Computed values

[transition-state theory on rev-vdW-DF2//r2SCAN+rVV10] α-cristobalite SiO2(101) surface with 4.9 single silanol groups/nm², reaction O-BCl(OH)* + H2O → O-B(OH)2* + HCl (co-reactant's ligand exchange; following O-H* + BCl3 → O-BCl2* + HCl and then O-BCl2* + H2O → O-BCl(OH)* + HCl; the grafted B is bonded to one O of the surface), 1.63 nm² supercell (remark: r2SCAN+rVV10 missed its lab check on barriers): log_10 k(400 °C) for barrier crossing by the adsorbed reactant (k in s⁻¹) = 10.1
[r2SCAN] amorphous Ga-Zn mixed oxide with a molar Ga-to-Zn ratio of 1:5, Zn atom (bonded to 4 O; 3.49 Å from the defect) at interstitial H (charge +1; as a hydroxyl; nearest metals Zn at 2.4 Å, Zn at 2.6 Å, Zn at 3.1 Å, Ga at 3.1 Å and Zn at 3.1 Å) (remark: not checked against measurements; a learned potential made the glass; without the cell's charged background, about 0.2 eV higher per unit of positive charge; with the core hole its sign may differ): initial-state ΔBE(Zn 1s) vs. the Zn mean in the defect-free film = 0.03 eV, initial-state Zn 1s core-level binding energy shift relative to the same atom in the defect-free structure = 0.00 eV
[r2SCAN with half a core hole] amorphous In-Zn mixed oxide with a molar In-to-Zn ratio of 2:1, O atom (neighbours In at 2.05 Å (which has 4 O), In at 2.16 Å (6 O), In at 2.38 Å (6 O), In at 2.41 Å (6 O); 1.82 Å from the defect) at an O vacancy (charge +2; the missing O was bonded to 3 In; nearest metals In at 2.2 Å, In at 2.4 Å, In at 2.6 Å, In at 3.2 Å and Zn at 3.3 Å), 1 eV smearing, energy calibration from the experimental ZnO peak position (remark: such values missed their lab check; a learned potential made the glass): photon energy at which the O K-edge absorption cross section first reaches 0.25 Mb = 530.95 eV, center of gravity of the O K-edge absorption from 528 to 548 eV = 538.12 eV, O K-edge XANES peak energy (peak 1 of 3) = 533.5 eV, E_peak (O K-edge XAS, 2nd of 3 peaks) = 538.5 eV, O K-edge XAS peak energy E_peak (3rd of 3) = 540.5 eV
[r2SCAN with semicore states] a-In–Ga–Zn–O with cation ratio In:Ga:Zn = 2:3:1, Ga atom (bonded to 4 O at 1.83 to 1.91 Å), quenched sample no. 8, free of defects (remark: such values missed their lab check; a learned potential made the glass; the sign means little, as η is near 1): C_Q (e²qQ/h) of ⁷¹Ga = 17.2 MHz
[rev-vdW-DF2 on r2SCAN+rVV10 geometries] a-La2Si2O7, reaction La-O + HBr → La-Br + H-O of one molecule with one La-O bond, avg. over 3 typical bond sites (remark: the same calculation in r2SCAN+rVV10 missed its lab check on reaction energies; a learned potential made the glass; the search is unsure in glasses with a metal; at some sites the attacked bond doesn't fully break; at some sites it includes a lasting rearrangement of the glass): ΔEr with respect to the isolated gas molecule and the empty glass host (exothermic if < 0) = 0.43 eV
[rev-vdW-DF2] bare Co(0001), ordered monolayer of the carboxylic acid C12H22O2 (R-COOH → RCOO* + ½ H2, R = undec-10-enyl), 5.44 molecules per nm², 2 per cell (remark: not checked against measurements): energy of reaction per attached molecule starting from the unfunctionalised substrate and the gas (negative if downhill) = -1.80 eV, monolayer formation energy per unit area from the uncoated surface and the gas (negative if favourable) = -9.8 eV/nm², work function of the surface without the monolayer = 5.23 eV
[TASK] V_O–H complex near the Al2O3/GaN(0001) interface, GaN(000-1)/a-Al2O3, N face, interface 2, distance 1.1 Å into a-Al2O3 (remark: one site in one model; shallow levels aren't counted; the passivant doesn't stay bonded at the defect; the defect moves or rebonds away from this site; includes a wider rearrangement of the stack; its depth differs with its charge): stable defect charge at EF − EV = 0, with EV that of GaN = 3 e, q(EF = E_CBM), GaN = -1 e
[r2SCAN with HSE06 band edges] tetragonal PbTiO3 (P4mm), Ir atom occupying a Ti lattice site, optimal growth conditions for doping, Ir at 0 eV and Ti at -7.22 eV on a chemical-potential scale where the pure elements are 0 (remark: not checked against measurements): defect formation energy E^f for a mid-gap Fermi level = 1.38 eV
[HSE06] HfO2 (Pca21), Sc on Hf's site next to Ta on Hf's site, charge +1, spin 1/2, about C1 symmetry, nucleus: Sc with 7 O at 2.10 to 2.30 Å, part of the defect, 2.15 Å from the atom with the most spin (remark: the electron may be partly the host's own): site spin magnetisation (Voronoi-cell integration) = -0.011 electrons, PAW-sphere s spin population of the atom = -0.002 electrons, integrated p spin density inside the atomic PAW sphere = -0.002 electrons, d-orbital spin population in the atom's PAW sphere = -0.011 electrons
[r2SCAN+rVV10] pristine (10-10) facet of hexagonal wurtzite ZnO, etch step *ZnBr + *O + HBr(g) → *ZnBr-Br + *O-H, where Br is shared with Zn (HBr splitting its H-Br bond; once the site has reacted with 1 HBr), 1.34 nm² surface cell: Zn-Br distance in the product between the atoms that were meant to bond = 3.01 Å
[r2SCAN] an extra Ir atom in amorphous Nb2O5, charge +2, Fermi level at mid-gap, mean over cells' lowest sites (remark: not checked against measurements; a learned potential made the glass; charge or spin leaves the guest in some cells; the glass settled further in some cells): dissolution energy relative to bulk Ir = 1.67 eV, formation energy with μ_Ir set to the energy of an isolated Ir atom = -5.43 eV
[LC-ωPBE-D3(BJ)/SMD//B3LYP-D4] aqueous cleavage of the Si-As bond of SiH2(OH)-AsH2 (a cluster model of arsenic-doped silicon) by HF2⁻ with NH4⁺, 3 additional explicit water molecules, 1 M preassociated etchant, alternative associative pathway, not the lowest path found (remark: this method missed its lab check): Gibbs free energy of activation ΔG‡ at 25 °C for the greatest climb from the reactants or any previously reached minimum = 61.8 kJ mol⁻¹
[HSE06 ΔSCF on r2SCAN+rVV10 geometries] amorphous Ta2O5 with 4.7 OH groups/nm², O atom (bonded to H and C, and to Ta of the surface) of intact adsorbed MeOH, areal coverage of 0.79 per square nanometer (remark: its lab check passed, but had no case like this; one small patch, and a learned potential made the glass; the surface is metastable, as it has a lower form): O 1s binding energy (referenced to the vacuum level of the adsorbate-free surface, calibrated to one measured line) = 538.84 eV, XPS chemical shift of O 1s from the substrate component = 3.53 eV
[HSE06 on r2SCAN geometries] amorphous In-Zn oxide (In:Zn = 5:1), In atom (bonded to 6 O; to 7 O without the defect; 3.42 Å from the defect) at an O vacancy holding one H (charge +1; as H on metal; the missing O was bonded to 3 In and 1 Zn; nearest metals In at 1.8 Å, In at 2.0 Å, Zn at 2.2 Å, In at 2.4 Å and In at 3.4 Å) (remark: such values missed their lab check, which had only other elements; a learned potential made the glass; includes a lasting rearrangement of the glass): ¹¹⁵In quadrupole coupling C_Q (eQV_zz/h) = -151 MHz
[ωB97X-D3(BJ)] reactant complex of the gas-phase reaction MoO2(acac)2 + cyclo[NHSiH2NHSiH2] → MoO2(NHSiH2NHSiH2OC(CH3)(CHC(O)(CH3)))(acac), singlet; second reactant: a molecular model of a silazane ring of two Si; surface modeled: silicon nitride; acac: acetylacetonate (remark: a structure keeps a stray imaginary mode): entropy change from the isolated reactants at 298 K and 1 bar = -167.1 J/(mol K)
[LAK on r2SCAN geometries] amorphous Ga2O3, Ga atom (bonded to 4 O; 3.49 Å from the defect) at interstitial H (charge -1; as H on metal; nearest metals Ga at 1.5 Å, Ga at 2.6 Å, Ga at 3.4 Å, Ga at 3.4 Å and Ga at 3.5 Å) (remark: such values missed their lab check; a learned potential made the glass; usually not the lowest form at this charge): C_Q (e²qQ/h) of ⁷¹Ga = -22.1 MHz
[HISS] diamond cubic Si (Fd-3m), pair made of an As substitutional and a Sb substitutional, total spin moment of 1 μB in the +1 charge state and 0 μB in the 0 charge state (remark: it has rearranged away from the named sites; the pair isn't bound at some charges; this method missed its lab check): donor level (+1/0) above Ev = 1.10 eV, donor level (+1/0) below Ec = 0.32 eV
[r2SCAN] TiSi2 (Fddd), vacancy-mediated migration of Ir, on the Ti sublattice, in a pair with one Ti vacancy, cell setting with a < b < c (remark: not checked against measurements; an upper bound; activation energies built on it missed their lab check): Em along [1-10] = 4.04 eV, upper-bound activation energy for migration in three dimensions = 4.40 eV, maximum saddle-point energy of the dopant-moving jumps, with the lowest dopant–vacancy pair as zero = 3.95 eV
[r2SCAN] a-In–Ga–Zn–O with cation ratio In:Ga:Zn = 2:1:3, O atom (bonded to 3 In; to 3 In and 1 Zn without the defect; 1.99 Å from the defect) at interstitial H (charge +1; as a hydroxyl; nearest metals Ga at 2.4 Å, In at 2.5 Å, Zn at 2.6 Å, Zn at 2.7 Å and In at 3.2 Å) (remark: such values missed their lab check; a learned potential made the glass; includes a lasting rearrangement of the glass): oxygen-17 quadrupolar coupling C_Q = 3.25 MHz, quadrupolar asymmetry = 0.35
[ωB97M-V/SMD//B3LYP-D4] aqueous-phase scission of the silicon–germanium bond in Si(GeH3)(OH)2-GeH3 (a molecular model for SiGe) by the HF2⁻ ion, 1 extra explicit H2O, 1 M etchant, associative mechanism (remark: this method missed its lab check; with so few waters the barrier may be far off; ωB97M-V's barriers for Ge and SiGe are far above those from measured etch rates): Gibbs free energy of activation ΔG‡ at 25 °C for the greatest climb from the reactants or any previously reached minimum = 45.2 kJ mol⁻¹, per-bond log10 TST rate (rate in s⁻¹) for 1 M etchant at T = 25 °C = 4.9, log10 k_Eyring (second order, per bond, k in L mol⁻¹ s⁻¹, dilute limit, 25 °C) = 4.9
[LAK on r2SCAN geometries] amorphous In-Ga mixed oxide with a molar In-to-Ga ratio of 1:1, O atom (bonded to 2 In and 2 Ga at 1.88 to 2.36 Å), quenched sample no. 6, free of defects (remark: such values missed their lab check; a learned potential made the glass): oxygen-17 quadrupolar coupling C_Q = 2.79 MHz
[LAK on r2SCAN geometries] amorphous Ga-Zn mixed oxide with a molar Ga-to-Zn ratio of 2:1, O atom (bonded to 1 Ga and 3 Zn at 1.87 to 2.05 Å), quenched sample no. 4, free of defects (remark: such values missed their lab check; a learned potential made the glass; the sign means little, as η is near 1): oxygen-17 quadrupolar coupling C_Q = 1.74 MHz
[HSE06 on r2SCAN geometries] amorphous In-Zn mixed oxide with a molar In-to-Zn ratio of 1:2, Zn atom (bonded to 4 O; to 5 O without the defect; 3.75 Å from the defect) at an O vacancy holding one H (charge -1; as H on metal; the missing O was bonded to 2 In and 2 Zn; nearest metals Zn at 1.9 Å, In at 2.1 Å, In at 2.3 Å, Zn at 2.7 Å and Zn at 3.2 Å) (remark: such values missed their lab check; a learned potential made the glass; it may ionize in a larger cell; metals trap two of the electrons, and in HSE06 such forms are almost never as stable as charge +1): nuclear quadrupole coupling constant C_Q of ⁶⁷Zn = 23.2 MHz
[ωB97M-V//ωB97X-D3(BJ)] gaseous Mo(acac)3, name: tris(acetylacetonato)molybdenum (remark: spin-contaminated): energy of the optimised anion relative to the vertically formed anion = -0.10 eV
[r2SCAN+rVV10 with HSE06 band edges] orthorhombic Sb2Se3 (Pnma), As atom occupying a Se lattice site, at the 4c position, 5 × Sb at ⟨d⟩ = 3.00 Å, under the growth limit most favourable to the dopant (Δμ_As = 0 eV, Δμ_Se = -0.44 eV, zero = pure element) (remark: an unsure finite-size correction; not checked against measurements): defect formation energy at the valence band maximum (q = +5) = -1.23 eV
[optB86b-vdW on r2SCAN geometries] Ta2C (P-3m1), Sn in an interstitial position (remark: not checked against measurements): dissolution energy of Sn, referenced to bulk Sn = 8.36 eV
[binary-encounter-Bethe (BEB) theory on Hartree-Fock orbitals with an ωB97M-V threshold] gaseous CoH, name: cobalt monohydride (remark: not checked against measurements; Hartree-Fock's electronic state differs from DFT's, so it's rougher): total electron-impact ionization cross section at the peak = 4.49 Å²
[HSE06] N vacancy near the interface of Si3N4 on the polar faces of GaN, interface 2: N-polar GaN(000-1) against Si3N4, site 0.8 Å into GaN with 3 Ga and 1 Si neighbours (remark: one site in one model; not converged with the cell's size; this method missed its lab check; includes rebonding): ΔQ (+1/-1) = 16.0 amu^½ Å
[rev-vdW-DF2] elementary step HCN* → CH* + N* on D0₂₃-type ZrAl3(110) with Al termination (remark: not checked against measurements): energy of reaction with all species adsorbed separately = -0.84 eV
[r2SCAN+rVV10 on rev-vdW-DF2 geometries] bare Pt(111), ordered monolayer of the alkyne C8H6 (R-C≡CH → RCC* + ½ H2, R = phenyl), 4.28 molecules per nm², 2 per cell (remark: not checked against measurements): energy of reaction per attached molecule starting from the unfunctionalised substrate and the gas (negative if downhill) = -1.91 eV, work function of the surface without the monolayer = 5.83 eV
[LDA on PBEsol geometries] ZrN (Fm-3m), Mo randomly substituted for Zr, defect-to-lattice-site ratio 12.0:100, corresponding to 24% of the zirconium positions: N(EF) = 0.27 states/(eV atom)
[rev-vdW-DF2] clean RuAl(110), ordered monolayer of the amine C10H6F17N (R-NH2 → RNH2*, R = 1H,1H,2H,2H-perfluorodecyl), molecules packed at 3.19 per nm², 2 to a cell (remark: r2SCAN+rVV10's magnetism here may be an artefact): count of tail torsion angles in the gauche state = 2 per cell, average number of molecule–surface bonds = 1 per molecule, mean bond length between adsorbate N and surface Ru = 2.24 Å